When the point defect S$_{C}$ in carbon (Fd$\bar{3}$m) (+2 charge state, 1 × 10²⁰ defects per cm³, excluding phonon scattering by free carriers) is calculated with r2SCAN + T-matrix and Boltzmann transport (remark: this method missed its lab check on dopants that give free carriers), the average defect scattering rate of 4 THz phonons from the force-constant difference alone is 0.025 ns⁻¹, the average defect scattering rate of 6 THz phonons from the force-constant difference alone is 0.14 ns⁻¹, the average defect scattering rate of 8 THz phonons from the force-constant difference alone is 0.48 ns⁻¹, the average defect scattering rate of 12 THz phonons from the force-constant difference alone is 2.8 ns⁻¹, the average defect scattering rate of 16 THz phonons from the force-constant difference alone is 16 ns⁻¹ and the average defect scattering rate of 24 THz phonons from the force-constant difference alone is 37 ns⁻¹. When Zr on In's site in bixbyite In2O3 (Ia-3) (C2-symmetric In site, charge +1, no free-carrier scattering, 1e20 defects/cm³) is calculated with r2SCAN + T-matrix and Boltzmann transport (remark: this method missed its lab check on dopants that give free carriers; the defect's scattering is probably a little low), the average defect scattering rate of 0.5 THz phonons from the force-constant difference alone is 0.0027 ns⁻¹, the average defect scattering rate of 1 THz phonons from the force-constant difference alone is 0.050 ns⁻¹, the average defect scattering rate of 1.5 THz phonons from the force-constant difference alone is 0.29 ns⁻¹, the average defect scattering rate of 2 THz phonons from the force-constant difference alone is 1.1 ns⁻¹, the average defect scattering rate of 3 THz phonons from the force-constant difference alone is 9.1 ns⁻¹ and the average defect scattering rate of 4 THz phonons from the force-constant difference alone is 13 ns⁻¹. When the point defect O$_{As}$ in zinc-blende gallium arsenide (uncharged, unpaired electrons: 1, O shifted off its ideal site, 1E20 defects per cm³) is calculated with PBEsol (partly with r2SCAN force constants) + T-matrix and Boltzmann transport (remark: the same calculation in r2SCAN missed its lab check; leaves out scattering by the defect's spin or reorientation; rough, as it relaxed to another structure than r2SCAN's; that move may be an artifact of one k-point), the average defect scattering rate of 0.5 THz phonons from the force-constant difference alone is 0.059 ns⁻¹, the average defect scattering rate of 1 THz phonons from the force-constant difference alone is 1.4 ns⁻¹, the average defect scattering rate of 1.5 THz phonons from the force-constant difference alone is 13 ns⁻¹, the average defect scattering rate of 2 THz phonons from the force-constant difference alone is 43 ns⁻¹, the average defect scattering rate of 3 THz phonons from the force-constant difference alone is 52 ns⁻¹ and the average defect scattering rate of 4 THz phonons from the force-constant difference alone is 86 ns⁻¹. When Sn on P's site in zinc-blende GaP (F-43m) (charge -1, no free-carrier scattering, 1e20 defects/cm³) is calculated with r2SCAN + T-matrix and Boltzmann transport (remark: this method missed its lab check on dopants that give free carriers; the defect's scattering is probably a little low), the average defect scattering rate of 0.5 THz phonons from the force-constant difference alone is 0.0035 ns⁻¹, the average defect scattering rate of 1 THz phonons from the force-constant difference alone is 0.064 ns⁻¹, the average defect scattering rate of 1.5 THz phonons from the force-constant difference alone is 0.45 ns⁻¹, the average defect scattering rate of 2 THz phonons from the force-constant difference alone is 2.7 ns⁻¹ and the average defect scattering rate of 3 THz phonons from the force-constant difference alone is 59 ns⁻¹. We ran r2SCAN + T-matrix and Boltzmann transport on the point defect Na$_{Si}$ in 4H-silicon carbide (P6$_3$mc) (4H polytype, quasi-cubic Si site, charge q = 0, spin moment 3 μ$_B$, defect density 1 × 10²⁰ cm⁻³) (remark: this method missed its lab check; leaves out scattering by the defect's spin or reorientation; the change in the bonds probably reaches beyond the atoms calculated) and found that its average defect scattering rate of 2 THz phonons from the force-constant difference alone is 0.76 ns⁻¹, its average defect scattering rate of 3 THz phonons from the force-constant difference alone is 5.4 ns⁻¹, its average defect scattering rate of 4 THz phonons from the force-constant difference alone is 52 ns⁻¹, its average defect scattering rate of 6 THz phonons from the force-constant difference alone is 130 ns⁻¹, its average defect scattering rate of 8 THz phonons from the force-constant difference alone is 110 ns⁻¹ and its average defect scattering rate of 12 THz phonons from the force-constant difference alone is 120 ns⁻¹. When the point defect Zn$_{Al}$ in zinc-blende aluminum phosphide (-1 charge state, 1 × 10²⁰ defects per cm³, excluding phonon scattering by free carriers) is calculated with PBEsol (partly with r2SCAN force constants) + T-matrix and Boltzmann transport (remark: the same calculation in r2SCAN missed its lab check on dopants that give free carriers; the defect's scattering is probably a little low), the average defect scattering rate of 1 THz phonons from the force-constant difference alone is 0.0067 ns⁻¹, the average defect scattering rate of 1.5 THz phonons from the force-constant difference alone is 0.037 ns⁻¹, the average defect scattering rate of 2 THz phonons from the force-constant difference alone is 0.16 ns⁻¹, the average defect scattering rate of 3 THz phonons from the force-constant difference alone is 4.4 ns⁻¹, the average defect scattering rate of 4 THz phonons from the force-constant difference alone is 23 ns⁻¹ and the average defect scattering rate of 6 THz phonons from the force-constant difference alone is 24 ns⁻¹. We ran PBEsol (partly with r2SCAN force constants) + T-matrix and Boltzmann transport on In on Ge's site in rutile GeO2 (P42/mnm) (charge -1, no free-carrier scattering, 1e20 defects/cm³) (remark: the same calculation in r2SCAN missed its lab check on dopants that give free carriers; the defect's scattering is probably a little low) and found that its average defect scattering rate of 1.5 THz phonons from the force-constant difference alone is 0.32 ns⁻¹, its average defect scattering rate of 2 THz phonons from the force-constant difference alone is 0.90 ns⁻¹, its average defect scattering rate of 3 THz phonons from the force-constant difference alone is 10 ns⁻¹, its average defect scattering rate of 4 THz phonons from the force-constant difference alone is 73 ns⁻¹, its average defect scattering rate of 6 THz phonons from the force-constant difference alone is 68 ns⁻¹ and its average defect scattering rate of 8 THz phonons from the force-constant difference alone is 100 ns⁻¹. When the point defect Au$_{Si}$ in diamond cubic silicon (Fd$\bar{3}$m) (-1 charge state, 1 × 10²⁰ defects per cm³, excluding phonon scattering by free carriers) is calculated with HSE06 (partly with r2SCAN force constants) + T-matrix and Boltzmann transport (remark: the same calculation in r2SCAN missed its lab check on dopants that give free carriers; rough, as its electronic state depends on the k-points; the force constants are rough), the average defect scattering rate of 1 THz phonons from the force-constant difference alone is 1.2 ns⁻¹, the average defect scattering rate of 1.5 THz phonons from the force-constant difference alone is 9.9 ns⁻¹, the average defect scattering rate of 2 THz phonons from the force-constant difference alone is 77 ns⁻¹, the average defect scattering rate of 3 THz phonons from the force-constant difference alone is 230 ns⁻¹, the average defect scattering rate of 4 THz phonons from the force-constant difference alone is 140 ns⁻¹ and the average defect scattering rate of 6 THz phonons from the force-constant difference alone is 97 ns⁻¹. When the point defect F$_{O}$ in α-alumina (q = -1, F relaxed off-site to a vacancy–interstitial-like geometry, no electron–phonon scattering, defect density 1e20 cm⁻³) is calculated with r2SCAN + T-matrix and Boltzmann transport (remark: this method missed its lab check on dopants that give free carriers; the defect's scattering is probably a little low), the average defect scattering rate of 2 THz phonons from the force-constant difference alone is 12 ns⁻¹, the average defect scattering rate of 3 THz phonons from the force-constant difference alone is 290 ns⁻¹, the average defect scattering rate of 4 THz phonons from the force-constant difference alone is 110 ns⁻¹, the average defect scattering rate of 6 THz phonons from the force-constant difference alone is 180 ns⁻¹, the average defect scattering rate of 8 THz phonons from the force-constant difference alone is 140 ns⁻¹ and the average defect scattering rate of 12 THz phonons from the force-constant difference alone is 170 ns⁻¹. When the point defect Sc$_{In}$ in zinc-blende indium arsenide (F$\bar{4}$3m) (uncharged defects, concentration 1×10^20 cm^-3) is calculated with HSE06 (partly with r2SCAN force constants) + T-matrix and Boltzmann transport (remark: the same calculation in r2SCAN missed its lab check), the average defect scattering rate of 0.5 THz phonons from the force-constant difference alone is 0.11 ns⁻¹, the average defect scattering rate of 1 THz phonons from the force-constant difference alone is 3.2 ns⁻¹, the average defect scattering rate of 1.5 THz phonons from the force-constant difference alone is 29 ns⁻¹ and the average defect scattering rate of 2 THz phonons from the force-constant difference alone is 20 ns⁻¹. When the point defect Mg$_{Ga}$ in monoclinic gallium oxide (1×10²⁰ defects per cm³ on octahedral gallium sites, each of charge -1, ignoring scattering by free electrons and holes) is calculated with r2SCAN + T-matrix and Boltzmann transport (remark: this method missed its lab check on dopants that give free carriers; the defect's scattering is probably a little low), the average defect scattering rate of 1.5 THz phonons from the force-constant difference alone is 0.15 ns⁻¹, the average defect scattering rate of 2 THz phonons from the force-constant difference alone is 0.63 ns⁻¹, the average defect scattering rate of 3 THz phonons from the force-constant difference alone is 3.0 ns⁻¹, the average defect scattering rate of 4 THz phonons from the force-constant difference alone is 10 ns⁻¹ and the average defect scattering rate of 6 THz phonons from the force-constant difference alone is 17 ns⁻¹. When S on Ge's site in diamond-cubic Ge (Fd-3m) (charge +1, 1 unpaired electron, no free-carrier scattering, 1e20 defects/cm³) is calculated with HSE06 (partly with r2SCAN force constants) + T-matrix and Boltzmann transport (remark: the same calculation in r2SCAN missed its lab check on dopants that give free carriers; leaves out scattering by the defect's spin or reorientation; from a small supercell, whose images affect the defect strongly), the average defect scattering rate of 0.5 THz phonons from the force-constant difference alone is 0.24 ns⁻¹, the average defect scattering rate of 1 THz phonons from the force-constant difference alone is 5.4 ns⁻¹, the average defect scattering rate of 1.5 THz phonons from the force-constant difference alone is 59 ns⁻¹, the average defect scattering rate of 2 THz phonons from the force-constant difference alone is 89 ns⁻¹, the average defect scattering rate of 3 THz phonons from the force-constant difference alone is 41 ns⁻¹ and the average defect scattering rate of 4 THz phonons from the force-constant difference alone is 130 ns⁻¹. When the point defect Au$_{Al}$ in wurtzite aluminum nitride (charge state +1, 3 unpaired electrons, free-carrier scattering neglected, defect concentration 1 × 10²⁰ cm⁻³) is calculated with HSE06 (partly with r2SCAN force constants) + T-matrix and Boltzmann transport (remark: the same calculation in r2SCAN missed its lab check on dopants that give free carriers; the defect's scattering is probably a little low; leaves out scattering by the defect's spin or reorientation; from a small supercell, whose images affect the defect strongly), the average defect scattering rate of 2 THz phonons from the force-constant difference alone is 0.40 ns⁻¹, the average defect scattering rate of 3 THz phonons from the force-constant difference alone is 2.5 ns⁻¹, the average defect scattering rate of 4 THz phonons from the force-constant difference alone is 11 ns⁻¹, the average defect scattering rate of 6 THz phonons from the force-constant difference alone is 190 ns⁻¹, the average defect scattering rate of 8 THz phonons from the force-constant difference alone is 100 ns⁻¹ and the average defect scattering rate of 12 THz phonons from the force-constant difference alone is 99 ns⁻¹. When interstitial Cu in wurtzite GaN (P63mc) (charge +1, no free-carrier scattering, 1e20 defects/cm³) is calculated with HSE06 (partly with r2SCAN force constants) + T-matrix and Boltzmann transport (remark: the same calculation in r2SCAN missed its lab check on dopants that give free carriers; the defect's scattering is probably a little low), the average defect scattering rate of 1 THz phonons from the force-constant difference alone is 0.029 ns⁻¹, the average defect scattering rate of 1.5 THz phonons from the force-constant difference alone is 0.18 ns⁻¹, the average defect scattering rate of 2 THz phonons from the force-constant difference alone is 0.71 ns⁻¹, the average defect scattering rate of 3 THz phonons from the force-constant difference alone is 6.4 ns⁻¹, the average defect scattering rate of 4 THz phonons from the force-constant difference alone is 52 ns⁻¹ and the average defect scattering rate of 6 THz phonons from the force-constant difference alone is 96 ns⁻¹. When the point defect As$_{i}$ in zinc-blende boron phosphide (F$\bar{4}$3m) (-1 charge state, 1 × 10²⁰ defects per cm³, excluding phonon scattering by free carriers) is calculated with r2SCAN + T-matrix and Boltzmann transport (remark: this method missed its lab check on dopants that give free carriers), the average defect scattering rate of 1.5 THz phonons from the force-constant difference alone is 0.11 ns⁻¹, the average defect scattering rate of 2 THz phonons from the force-constant difference alone is 0.35 ns⁻¹, the average defect scattering rate of 3 THz phonons from the force-constant difference alone is 2.1 ns⁻¹, the average defect scattering rate of 4 THz phonons from the force-constant difference alone is 8.9 ns⁻¹, the average defect scattering rate of 6 THz phonons from the force-constant difference alone is 120 ns⁻¹ and the average defect scattering rate of 8 THz phonons from the force-constant difference alone is 130 ns⁻¹. When the point defect Ta$_{In}$ in indium gallium zinc oxide (R3m) (ordered cell, defect charge +2, defect density 1e20 cm⁻³, scattering by free carriers not included) is calculated with PBEsol (partly with r2SCAN force constants) + T-matrix and Boltzmann transport (remark: the same calculation in r2SCAN missed its lab check on dopants that give free carriers; the defect's scattering is probably a little low; the real, disordered material conducts heat much less well), the average defect scattering rate of 0.5 THz phonons from the force-constant difference alone is 0.019 ns⁻¹, the average defect scattering rate of 1 THz phonons from the force-constant difference alone is 0.26 ns⁻¹, the average defect scattering rate of 1.5 THz phonons from the force-constant difference alone is 2.0 ns⁻¹, the average defect scattering rate of 2 THz phonons from the force-constant difference alone is 43 ns⁻¹, the average defect scattering rate of 3 THz phonons from the force-constant difference alone is 46 ns⁻¹ and the average defect scattering rate of 4 THz phonons from the force-constant difference alone is 74 ns⁻¹. When the point defect Mo$_{B}$ in cubic boron arsenide (F$\bar{4}$3m) (charge state +1, 2 unpaired electrons, free-carrier scattering neglected, defect concentration 1 × 10²⁰ cm⁻³) is calculated with PBEsol (partly with r2SCAN force constants) + T-matrix and Boltzmann transport (remark: the same calculation in r2SCAN missed its lab check on dopants that give free carriers; leaves out scattering by the defect's spin or reorientation; from a small supercell, whose images affect the defect strongly), the average defect scattering rate of 1.5 THz phonons from the force-constant difference alone is 1.2 ns⁻¹, the average defect scattering rate of 2 THz phonons from the force-constant difference alone is 5.1 ns⁻¹, the average defect scattering rate of 3 THz phonons from the force-constant difference alone is 230 ns⁻¹, the average defect scattering rate of 4 THz phonons from the force-constant difference alone is 130 ns⁻¹, the average defect scattering rate of 6 THz phonons from the force-constant difference alone is 71 ns⁻¹ and the average defect scattering rate of 8 THz phonons from the force-constant difference alone is 42 ns⁻¹. We ran PBEsol (partly with r2SCAN force constants) + T-matrix and Boltzmann transport on the point defect H$_{N}$ in β-silicon nitride (P6$_3$/m) (+2 charged defects on the threefold-axis N site (2c), 1×10^20 per cm³, phonon scattering by free carriers not included) (remark: the same calculation in r2SCAN missed its lab check on dopants that give free carriers; the defect's scattering is probably a little low; this method makes the pure crystal's conductivity far too high; rough, as a distortion around the defect is nearly unstable) and found that its average defect scattering rate of 2 THz phonons from the force-constant difference alone is 1.4 ns⁻¹, its average defect scattering rate of 3 THz phonons from the force-constant difference alone is 22 ns⁻¹, its average defect scattering rate of 4 THz phonons from the force-constant difference alone is 59 ns⁻¹, its average defect scattering rate of 6 THz phonons from the force-constant difference alone is 160 ns⁻¹, its average defect scattering rate of 8 THz phonons from the force-constant difference alone is 120 ns⁻¹ and its average defect scattering rate of 12 THz phonons from the force-constant difference alone is 120 ns⁻¹. When the point defect C$_{O}$ in m-hafnium oxide (three-coordinate oxygen site, charge state -2, defect density 1 × 10^20 cm^-3, without electron-phonon scattering) is calculated with HSE06 (partly with r2SCAN force constants) + T-matrix and Boltzmann transport (remark: the same calculation in r2SCAN missed its lab check on dopants that give free carriers; the defect's scattering is probably a little low; the host's anharmonic force constants fit less well than usual), the average defect scattering rate of 1.5 THz phonons from the force-constant difference alone is 3.6 ns⁻¹, the average defect scattering rate of 2 THz phonons from the force-constant difference alone is 19 ns⁻¹, the average defect scattering rate of 3 THz phonons from the force-constant difference alone is 71 ns⁻¹, the average defect scattering rate of 4 THz phonons from the force-constant difference alone is 56 ns⁻¹, the average defect scattering rate of 6 THz phonons from the force-constant difference alone is 67 ns⁻¹ and the average defect scattering rate of 8 THz phonons from the force-constant difference alone is 88 ns⁻¹. When the point defect Fe$_{i}$ in zinc-blende aluminum arsenide (F$\bar{4}$3m) (charge q = 0, 2S = 2, n$_{def}$ = 1×10²⁰ cm⁻³) is calculated with PBEsol (partly with r2SCAN force constants) + T-matrix and Boltzmann transport (remark: the same calculation in r2SCAN missed its lab check; leaves out scattering by the defect's spin or reorientation), the average defect scattering rate of 0.5 THz phonons from the force-constant difference alone is 0.016 ns⁻¹, the average defect scattering rate of 1 THz phonons from the force-constant difference alone is 0.30 ns⁻¹, the average defect scattering rate of 1.5 THz phonons from the force-constant difference alone is 2.0 ns⁻¹, the average defect scattering rate of 2 THz phonons from the force-constant difference alone is 11 ns⁻¹, the average defect scattering rate of 3 THz phonons from the force-constant difference alone is 30 ns⁻¹ and the average defect scattering rate of 4 THz phonons from the force-constant difference alone is 38 ns⁻¹. We ran r2SCAN + T-matrix and Boltzmann transport on the point defect Au$_{Ge}$ in zinc-blende GeSi (ordered cell, defect charge -1, defect density 1e20 cm⁻³, scattering by free carriers not included) (remark: this method missed its lab check on dopants that give free carriers; rough, as its electronic state depends on the k-points; the real, disordered material conducts heat much less well; sensitive to a small gap between the defect's levels) and found that its average defect scattering rate of 0.5 THz phonons from the force-constant difference alone is 0.18 ns⁻¹, its average defect scattering rate of 1 THz phonons from the force-constant difference alone is 4.3 ns⁻¹, its average defect scattering rate of 1.5 THz phonons from the force-constant difference alone is 61 ns⁻¹, its average defect scattering rate of 2 THz phonons from the force-constant difference alone is 210 ns⁻¹, its average defect scattering rate of 3 THz phonons from the force-constant difference alone is 80 ns⁻¹ and its average defect scattering rate of 4 THz phonons from the force-constant difference alone is 61 ns⁻¹. When the point defect O$_{P}$ in cubic indium phosphide (F$\bar{4}$3m) (-1 charge state, 1 × 10²⁰ defects per cm³, excluding phonon scattering by free carriers) is calculated with r2SCAN + T-matrix and Boltzmann transport (remark: this method missed its lab check on dopants that give free carriers; the defect's scattering is probably a little low), the average defect scattering rate of 0.5 THz phonons from the force-constant difference alone is 0.094 ns⁻¹, the average defect scattering rate of 1 THz phonons from the force-constant difference alone is 2.7 ns⁻¹, the average defect scattering rate of 1.5 THz phonons from the force-constant difference alone is 66 ns⁻¹, the average defect scattering rate of 2 THz phonons from the force-constant difference alone is 63 ns⁻¹ and the average defect scattering rate of 3 THz phonons from the force-constant difference alone is 43 ns⁻¹. We ran PBEsol (partly with r2SCAN force constants) + T-matrix and Boltzmann transport on the point defect Mg$_{Zn}$ in wurtzite zinc oxide (uncharged defects, concentration 1×10^20 cm^-3) (remark: the same calculation in r2SCAN missed its lab check) and found that its average defect scattering rate of 1.5 THz phonons from the force-constant difference alone is 0.058 ns⁻¹, its average defect scattering rate of 2 THz phonons from the force-constant difference alone is 0.21 ns⁻¹, its average defect scattering rate of 3 THz phonons from the force-constant difference alone is 3.6 ns⁻¹ and its average defect scattering rate of 4 THz phonons from the force-constant difference alone is 9.1 ns⁻¹.